Calculated properties

Within r2SCAN, a molecule of O2 occupying an interstice of a low-density amorphous InGaZnO4 network (mass density 5.53 g/cm³) (charge -1, as a superoxide ion, with O bonded to Zn at 2.10 Å, and O bonded to Zn at 2.05 Å) (remark: a learned potential made the glass) is found to have a O-O bond length of 1.330 Å, a highest harmonic wavenumber of the defect's atoms, with the host held of 1181 cm-1 and a mean Bader charge of that O of -0.38 e.